Calculated properties

Crystal  Symmetry  Case  Method  Remark  Result  measured
SrTaF$_7$ (strontium tantalum fluoride)  P2$_1$/m  -  LDA  -  hole effective mass (harmonic mean over directions) 3.836 m_e  -
C2H8FN4O4P  Cc  -  PBEsol+D3  doubtful  hole effective mass (harmonic mean over directions) 9.033 m_e  -
LiAgAl$_2$Se$_4$ (lithium silver aluminum selenide)  I$\bar{4}$2m  -  HSE  doubtful  hole effective mass (harmonic mean over directions) 0.985 m_e  -
rhombohedral bismuth telluride  R$\bar{3}$m  -  r²SCAN  -  hole effective mass (harmonic mean over directions) 0.149 m_e  hole mass = 0.21 m_e (300 K)
C6H6In2F2O4  P-1  -  r2SCAN+D3(BJ)-ATM  doubtful  hole effective mass (harmonic mean over directions) 3.516 m_e  -
Zr$_3$TiO$_8$ (zirconium titanium oxide)  I$\bar{4}$2m  biaxial ε$_∥$ = +0.8%, (001) plane  GGA-PBEsol  doubtful  hole effective mass (harmonic mean over directions) 1.632 m_e  -
cinnabar (mercury sulfide)  -  under 1 GPa  LDA  -  hole effective mass (harmonic mean over directions) 0.451 m_e  -
Li$_6$TaBiO$_8$ (lithium tantalum bismuth oxide)  Fmm2  -  GGA-PBEsol  doubtful  hole effective mass (harmonic mean over directions) 2.500 m_e  -
Lu$_3$NbO$_7$ (lutetium niobium oxide)  Pnma  -  r²SCAN  -  hole effective mass (harmonic mean over directions) 1.855 m_e; arithmetic mean of the Voigt and Reuss shear moduli 83.38 GPa; VRH Young's modulus 210.8 GPa; isotropic Poisson ratio (VRH) 0.264; v$_L$ (polycrystal) 5.471 km s⁻¹  -
wurtz-stannite MgCu$_2$SiS$_4$  -  biaxial ε$_∥$ = +0.75%, (100) plane  r²SCAN  -  hole effective mass (harmonic mean over directions) 0.941 m_e; E$_{strain}$ 0.687 meV/atom; average in-plane normal stress (+ tensile, − compressive) 0.910 GPa  -
SrCu$_2$O$_2$ (strontium copper oxide)  I4$_1$/amd  biaxial ε$_∥$ = -2%, (100) plane  GGA-PBEsol  -  hole effective mass (harmonic mean over directions) 0.648 m_e; E$_{strain}$ 7.212 meV/atom; average in-plane normal stress (+ tensile, − compressive) -4.010 GPa  -
Li$_2$CuSbS$_4$  Pc  -  r²SCAN  -  hole effective mass (harmonic mean over directions) 0.999 m_e  -
Pb$_2$CdZnO$_2$S$_2$  P3m1  -  LDA  doubtful  hole effective mass (harmonic mean over directions) 1.164 m_e  -
C$_{10}$H$_{22}$Cl$_4$Se$_2$Sn  C2/c  under 1 GPa  rVV10  doubtful  hole effective mass (harmonic mean over directions) 5.197 m_e  -
HfSn$_3$O$_8$ (hafnium tin oxide)  P2  under 6 GPa  r²SCAN  doubtful  hole effective mass (harmonic mean over directions) 2.366 m_e  -
C24H16F4I2N2  P-1  -  r2SCAN+D3(BJ)  -  hole effective mass (harmonic mean over directions) 2.857 m_e  -
Sr$_2$OTe  P4/nmm  -  GGA-PBEsol  -  hole effective mass (harmonic mean over directions) 0.611 m_e; median photon energy of the optical transitions 5.301 eV  -
SnCdSe2  P3m1  on the lattice of PbCdSe2  r²SCAN  -  hole effective mass (harmonic mean over directions) 0.920 m_e  -
Be$_2$SnGePAs$_3$  P1  -  N12  -  hole effective mass (harmonic mean over directions) 0.215 m_e  -
BaSrGa$_2$Cl$_{10}$ (barium strontium gallium chloride)  Imm2  -  r²SCAN  -  hole effective mass (harmonic mean over directions) 1.513 m_e  -
Sr$_2$AsI  R$\bar{3}$m  -  GGA-PBEsol  -  hole effective mass (harmonic mean over directions) 0.571 m_e; arithmetic mean of the Voigt and Reuss shear moduli 18.07 GPa; VRH Young's modulus 44.98 GPa; elastic stiffness coefficient c$_{11}$ 59.12 GPa; elastic stiffness coefficient c$_{12}$ 16.98 GPa  -
C$_2$N$_2$S  Cmce  -  r2SCAN+D3(BJ)  -  hole effective mass (harmonic mean over directions) 1.980 m_e  -
C$_3$H$_6$N$_{10}$O$_3$  P1  under 4 GPa  rVV10  -  hole effective mass (harmonic mean over directions) 1.764 m_e  -
Rb$_2$PdS$_2$ (rubidium palladium sulfide)  Cmc2$_1$  -  vdW-DF3-opt1  doubtful  hole effective mass (harmonic mean over directions) 1.717 m_e  -
Cs$_2$N$_3$Br  P4/mbm  -  TASK  doubtful  hole effective mass (harmonic mean over directions) 3.921 m_e  -
Cs2InCrCl6  Fm-3m  -  MVS  not the ground state  hole effective mass (harmonic mean over directions) 0.229 m_e; maximum atom-resolved spin moment 3.078 Bohr magnetons  -
CdAl$_4$Sb$_4$Se  R3m  +2.4% uniaxial strain parallel to [11$\bar{2}$0]  LDA  -  hole effective mass (harmonic mean over directions) 0.171 m_e  -
SnFBr  C2/m  -  optB88-vdW  -  hole effective mass (harmonic mean over directions) 0.765 m_e  -
C$_{14}$H$_6$Mn$_2$O$_6$  P$\bar{1}$  -  LDA+U  doubtful  hole effective mass (harmonic mean over directions) 7.591 m_e  -
Pb$_4$MgS$_3$Se$_2$  I4mm  applied [100]–[001] shear of +1.5%  r2SCAN+rVV10  doubtful: the cells may differ in a second way, such as a distortion that only some of them made, so their differences needn't come from the stated change  hole effective mass (harmonic mean over directions) 0.282 m_e  -
ilmenite-type magnesium metagermanate  R$\bar{3}$  -  GGA-PBEsol  -  hole effective mass (harmonic mean over directions) 1.959 m_e  -
2H-copper gallium oxide  P6$_3$/mmc  +2% uniaxial strain parallel to [0001]  mBJ  doubtful  hole effective mass (harmonic mean over directions) 6.438 m_e  -